DFT results

compound & symmetry & system & functional & remark & result \\
\hline
isolated neutral Co–Ta atom pair & - & lowest-energy state found, with respect to the isolated atoms & scalar-relativistic ωB97M-V & not checked against measurements; lacks spin-orbit coupling, which matters here & two-body interaction energy at 1 Å separation 125.9 eV; two-body interaction energy at 1.1 Å separation 73.58 eV; two-body interaction energy at 1.2 Å separation 42.43 eV; two-body interaction energy at 1.3 Å separation 23.71 eV; two-body interaction energy at 1.4 Å separation 12.73 eV; two-body interaction energy at 1.5 Å separation 6.423 eV \\
a Si dangling bond (backed by three O) near the interface of SiO2 on the polar faces of 4H-SiC & - & 4.6 Å into the amorphous SiO2 from interface 1, the Si face, (0001), of 4H-SiC against SiO2, total charge 0, reaction: Si-H + HF → Si-F + H2 & HSE06 hybrid DFT & one path at one site in one model; not checked against measurements & E$_{TS}$ − E$_{IS}$ 1.69 eV; E$_{TS}$ − E$_{FS}$ 2.67 eV; reaction energy -0.98 eV \\
wurtzite GaN with Sc on 41.7% of the cation sites & - & (0001) film at +3% biaxial strain, one quasi-random Ga28Sc20N48 cell & DFT-LDA & not checked against measurements & cell parameter a 3.402 Å; lattice constant c 4.880 Å \\
bare monoclinic HfO2(-111) & - & C atom (in C4H10N; bonded to 3 H and C; one of 3 alike) of reacted SiH2(NHtBu)2 (split into C4H12NSi (on Hf and O) and C4H10N (on Hf)), coverage 0.76 per nm² & PBEsol ΔSCF on r2SCAN+rVV10 geometries & its lab check passed, but had no case like this; other products may be lower & C 1s core-electron binding energy (CEBE) from the adsorbate-free substrate's vacuum level on a scale anchored to one measured line 289.96 eV \\
cleavage of the Fe(CO)$_3$–C$_2$H$_4$ bond in gas-phase Fe(C$_2$H$_4$)(CO)$_3$ & - & - & PBE0-D3(BJ)//ωB97X-D3(BJ) & not checked against measurements; a ground state's spin is unsure & bond dissociation energy at 0 K 1.18 eV \\
CH3C(CH)N adsorbed on Co/Si-terminated CoSi(100) & - & - & rev-vdW-DF2 & - & shortest C–Si bond length between adsorbate and surface 1.89 Å; shortest C–Co bond length between adsorbate and surface 2.06 Å; shortest N–Si bond length between adsorbate and surface 1.88 Å; shortest N–Co bond length between adsorbate and surface 1.96 Å; C–H bond length in the adsorbate 1.10 Å; largest C-C bond length inside the adsorbate 1.50 Å \\
amorphous mixed oxide of indium, gallium and zinc in the atomic proportions 2:3:1 & - & O atom (neighbours Ga at 1.91 Å (which has 3 O), Zn at 1.99 Å (4 O), In at 2.09 Å (5 O), Zn at 2.10 Å (5 O); 2.51 Å from the defect) at an O vacancy (charge +1; the missing O was bonded to 1 In and 2 Ga; nearest metals Ga at 1.8 Å, Ga at 2.0 Å, In at 2.3 Å, Ga at 3.4 Å and Zn at 3.6 Å) & HSE06 on r2SCAN geometries & not checked against measurements; a learned potential made the glass; this form is never the stable one in HSE06 & contact hyperfine parameter for O-17 -94.0 MHz; smallest-magnitude principal value of the ¹⁷O hyperfine tensor -80.0 MHz; principal ¹⁷O HFCC (middle in magnitude) -80.0 MHz; largest-magnitude ¹⁷O A-tensor principal component -121 MHz \\
a-In-Zn-O (cation ratio In:Zn = 1:1) & - & O atom (bonded to 3 In and 1 Zn; 3.01 Å from the defect) at an O vacancy (charge 0; the missing O was bonded to 1 In and 3 Zn; nearest metals Zn at 1.4 Å, Zn at 1.8 Å, Zn at 1.9 Å, In at 2.3 Å and Zn at 3.0 Å) & r2SCAN meta-GGA & not checked against measurements; a learned potential made the glass; with the core hole its sign may differ & O 1s binding energy shift in the initial-state approximation, relative to the O mean in the pristine film -0.52 eV; initial-state O 1s core-level binding energy shift relative to the same atom in the defect-free structure 0.09 eV \\
B-for-Si substitution at the (131) twin interface in TiSi$_2$ with the C54 structure & - & Γ = 1/0.73 atoms/nm², orthorhombic axes labelled so that a < b < c & r2SCAN meta-GGA & not checked against measurements & change in Griffith work of interfacial separation per solute atom (Rice-Wang, negative if embrittling), solute kept at the site where cleavage finds it 0.11 eV; Δ(2γ_int), solute left at its as-cleaved site 0.02 J/m2; FS segregation energy of the solute from a substitutional site in bulk TiSi$_2$, solute remaining at the site exposed by cleavage (negative = bound) -0.98 eV \\
clean Si(001)-2×1 whose outermost atomic layer is Ge & - & reaction AsH3(g) → AsH2* + H* (dissociative adsorption) at the two atoms of one dimer (bare Ge and bare Ge), A = 2.36 nm² per surface cell & HSE06-D3(BJ)//r2SCAN+rVV10 & not checked against measurements & ΔE$_{ads}$ before reaction (negative if bound) -1.03 eV; reaction energy ΔE, separated reactants → product -1.90 eV \\
amorphous SiO$_2$ surface carrying 4.1 × 10¹⁴ OH/cm² & - & band of the Si-O stretch of OH bonded to Si (mixed with the bend of OH bonded to Si; the higher in wavenumber of 2 such; one mode per cell) at the reacting site before the step O-SiHCl2* + H2O → O-SiHCl(OH)* + HCl (earlier: SiHCl3 binds at O-H and loses Cl as HCl), in-plane cell area of 1.5 nm² & r2SCAN+rVV10 & not checked against measurements; one small patch, and a learned potential made the glass & infrared intensity I$_⊥$ (per cell, field perpendicular to the surface plane) 120 km/mol \\
Al(acac) adsorbed on Ru(10-15) & - & acac: acetylacetonate & optB88-vdW//rev-vdW-DF2 & the same calculation in rev-vdW-DF2 missed its lab check & ΔE$_f$ [Al(s), CH$_4$(g), H$_2$O(g), H$_2$(g) reference] 0.47 eV \\
amorphous InGaZnO4 of low density (5.24 g/cm³) & - & Ga atom (bonded to 4 O; 3.70 Å from the defect) at an O vacancy holding one H (charge -1; as H on metal; the missing O was bonded to 1 In and 2 Zn; nearest metals Zn at 1.9 Å, In at 2.4 Å, Zn at 2.8 Å, Ga at 3.2 Å and Ga at 3.4 Å) & HSE06 on r2SCAN geometries & such values missed their lab check; a learned potential made the glass; metals trap two of the electrons, and in HSE06 such forms are almost never as stable as charge +1 & ⁷¹Ga quadrupolar coupling constant C_Q 13.8 MHz \\
2H-aluminium nitride & - & nitrogen–aluminum divacancy (V$_{N}$–V$_{Al}$), charge +1, spin 1/2, about C1 symmetry, nucleus: Al with 4 N at 1.86 to 1.89 Å, 1.86 Å from the atom with the most spin & HSE06 hybrid DFT & - & ²⁷Al quadrupolar coupling constant -3.02 MHz; EFG asymmetry parameter η 0.29; net spin within the atom's Voronoi cell 0.002 electrons; s-orbital spin population in the atom's PAW sphere -0.003 electrons; spin-up minus spin-down p occupation in the atom's PAW sphere -0.005 electrons; N$_d$↑ − N$_d$↓ in the atom's PAW sphere 0.005 electrons \\
interstitial H in amorphous In-Ga-Zn oxide (In:Ga:Zn = 1:2:1) & - & 171-atom sample no. 2 & DD-PBE0 & a learned potential made the glass; not checked against measurements & (+1/-1) transition level below the conduction band minimum (most stable site for each charge state, hydride only for charge -1) -0.36 eV; energy of the conduction band minimum relative to the (+1/-1) transition level, between each charge state's most favourable site -0.04 eV \\
fluorinated monoclinic ZrO2(-111), with 18.0 F per nm² & - & reaction Zr* + PMe3(g) → Zr(PMe3)* at a top Zr atom (originally bonded to already come out onto the surface, 6.4 Å from its site, and has 6 F), in a rebuilt form of the surface, 1.33 nm² cell & HSE06-D3(BJ)//r2SCAN+rVV10 & not checked against measurements; a state may be metastable; the surface has many rebuilt forms, and lower ones may exist; the surface is metastable, as it has a lower form & reaction energy for uptake of the ligand -1.36 eV \\
aqueous half-reaction [Fe(C2H3O2)(H2O)5]²⁺ + e⁻ ⇌ [Fe(C2H3O2)(H2O)5]⁺ & - & ligand, in any protonation state: acetate & ωB97M-V/SMD//B3LYP-D4 with 12 explicit outer waters & the method's mean absolute error on like measurements is 0.19 V & E⁰ vs. standard hydrogen electrode 1.01 V \\
antipolar orthorhombic (Pbca) Hf$_{0.5}$Zr$_{0.5}$O$_2$ doped with 9.38 cat.% Ge & - & no applied stress, one SQS realization with cell contents Zr$_{15}$Hf$_{14}$Ge$_3$O$_{64}$ & r2SCAN+rVV10 & - & effective coordination number of O 3.3; mean bond length around O 2.108 Å \\
MoSi2 & I4/mmm & C11b structure, in tension along [110], other stresses relaxed & RPBE & past the first instability in r2SCAN & true axial stress σ$_t$ under 12.5% tensile strain 31.6 GPa; true axial stress σ$_t$ under 15% tensile strain 34.2 GPa; true axial stress σ$_t$ under 17.5% tensile strain 35.8 GPa; true axial stress σ$_t$ under 20% tensile strain 36.7 GPa; true axial stress σ$_t$ under 22.5% tensile strain 36.8 GPa; true axial stress σ$_t$ under 25% tensile strain 36.4 GPa \\
a-In-Zn-O (cation ratio In:Zn = 1:2) & - & In atom (neighbours O at 2.08, 2.10, 2.14, 2.20 and 2.25 Å; nearest metal Zn at 3.11 Å; 5.16 Å from the defect) at an O vacancy (charge +1; the missing O was bonded to 2 In and 2 Zn; nearest metals In at 1.7 Å, Zn at 2.2 Å, Zn at 2.5 Å, In at 2.6 Å and Zn at 2.9 Å) & r2SCAN meta-GGA & not checked against measurements; a learned potential made the glass; it may ionize in a larger cell; this method's Ga and In couplings were 30 to 70% too small in two measured radicals; the isotropic part lacks core polarization; this form is never the stable one in HSE06 & ¹¹⁵In isotropic hyperfine coupling constant 30.2 MHz; principal ¹¹⁵In hyperfine coupling constant of least magnitude 29.8 MHz; ¹¹⁵In hyperfine coupling tensor principal component (intermediate in magnitude) 30.0 MHz; A$_{max}$(¹¹⁵In) (hyperfine principal value of largest magnitude) 31.0 MHz \\
reaction Ru(O$_2$CH)$_3$(g) + e⁻ → Ru(O$_2$CH)$_2$⁺(g) + O$_2$CH(g) + 2e⁻ & - & - & PBE0-D3(BJ)//ωB97X-D3(BJ) & not checked against measurements & reaction threshold energy from thermochemistry at 0 K 11.66 eV \\
amorphous Si3N4 with 4.3 NH2 and 4.3 NH per nm² & - & reaction N-H* + HfCl4 → N-HfCl3* + HCl at a full inhibitor layer of dichlorodimethylsilane (bound by SiMe2Cl2 + H* → SiC2H6Cl* + HCl; 2.6 per nm²), 1.16 nm² cell, gas at 10 Pa & transition-state theory on ωB97M-V//r2SCAN+rVV10 & not checked against measurements; its edge-sharing tetrahedra may be unusually reactive; one patch of a glass that a learned potential made; the slab has a lower form; with estimated vibrations & Arrhenius activation energy for reaction from the adsorbed state (250 °C) 1.32 eV; log10 of the rate constant from the adsorbed state in s⁻¹ at 250 °C 0.4; log10 of the backward rate constant (s⁻¹) at 250 °C 3.2; log10 of the reactive sticking coefficient at 250 °C -11.4 \\
a-In-Zn-O (cation ratio In:Zn = 1:3) & - & O atom (neighbours Zn at 1.92 Å (which has 4 O), In at 2.09 Å (6 O), In at 2.15 Å (5 O)), pristine, quenched model 1 & r2SCAN meta-GGA & not checked against measurements; a learned potential made the glass & O 1s binding energy shift in the initial-state approximation, relative to the O mean in the pristine film -0.67 eV \\
transition state of the gas-phase reaction HfCp2Cl2 + cyclo[NHSiH2NHSiH2] → Hf(NHSiH2NHSiH2(cyclo[CHCHCHCHCH]))CpCl2 & - & singlet path; second reactant: a molecular model of a silazane ring of two Si; surface modeled: silicon nitride & ωB97X-D3(BJ) & - & bond-forming Si···C distance 2.06 Å; forming-bond Si-C Mayer BO 0.70 \\